| compound | symmetry | theory | remark | result |
|---|---|---|---|---|
| interface between Fe (110) and N-ended TaN (0001) (tungsten carbide type) | - | r²SCAN+rVV10 | - | interfacial work of separation 4.89 J m⁻²; work of adhesion (capped at twice the metal surface energy) 4.89 J m⁻²; θc 43.8 °; interlayer distance at the interface 1.53 Å |
| Fe4Co3B2 | #123 | DFT-r2SCAN | - | mean atomic volume 9.9 Å³/atom |
| ordered Hf0.2Ti0.8C | #139 | DFT-r2SCAN | - | rigidity modulus 191 GPa; Young's modulus of elasticity 458 GPa |
| two-layer HfNBr | - | r²SCAN+rVV10 | - | work of adhesion 0.265 J m⁻²; interlayer shear force constant per unit area 10.0 GPa/nm; vertical distance between the layers' facing surface atoms 3.26 Å |
| Pnma YF3 (010)/F-43m InAs (110) stack | - | r²SCAN+rVV10 | - | interfacial work of separation 0.371 J m⁻²; shortest nearest-neighbour distance across the interface 2.52 Å; interface dipole Δ -0.0738 eV |
| P-6m2 WC (10-10) contact on Fm-3m MgO (100) | - | r²SCAN+rVV10 with HSE06 band edges | this method failed a lab check: a barrier's change between two metals on one substrate | barrier height ΦBn 4.13 eV; barrier height ΦBp 2.56 eV |
| palmierite-type Ba3Nb2O8 | - | G0W0 with spin-orbit coupling | - | computed E_gap 6.71 eV |
| 2D heterostructure SiH/PtTeSe | - | r²SCAN+rVV10 with HSE06 band edges | this method failed a lab check: barrier for holes | ΔEv (PtTeSe relative to SiH) -0.0961 eV |
| Fm-3m Ir (111) contact on I-42m NiSi3P4 (102) | - | r²SCAN+rVV10 with HSE06 band edges | this method failed a lab check: a barrier's change between two metals on one substrate | barrier height ΦBn 0.399 eV; barrier height ΦBp 0.514 eV |
| Na2ZnSiS4 | I-4 | DFT-r2SCAN | - | incompressibility 39 GPa |
| film of Pm-3m BaZrO3 (100) on F-43m InP (100), coincidence cell 2 | - | r²SCAN+rVV10 with HSE06 band edges | - | ΔEv (BaZrO3 relative to InP) -1.82 eV; ΔEc (BaZrO3 relative to InP) 1.48 eV |
| MgZr3N(011) surface | #63 | DFT-r2SCAN | - | work function φ 3.63 eV |
| 2D heterostructure HfSeS/PtTeSe | - | r²SCAN+rVV10 with HSE06 band edges | this method failed a lab check: barrier for holes | ΔEv (PtTeSe relative to HfSeS) 0.472 eV |
| film of Fm-3m NaF (100) on P6_3/mmc MoSe2 (0001) | - | r²SCAN+rVV10 with HSE06 band edges | - | ΔEv (NaF relative to MoSe2) -3.22 eV; ΔEc (NaF relative to MoSe2) 4.21 eV |
| Tc solute in Cu at 550 K | - | DFT-r2SCAN | - | GB segregation free energy -0.297 eV; E_seg,min -0.410 eV; solute relaxation volume 4.33 Å^3 |
| F-43m ZnS (110)/F-43m BP (110) stack | - | r²SCAN+rVV10 | - | interfacial work of separation 1.03 J m⁻²; shortest nearest-neighbour distance across the interface 1.94 Å; interface dipole Δ -1.08 eV |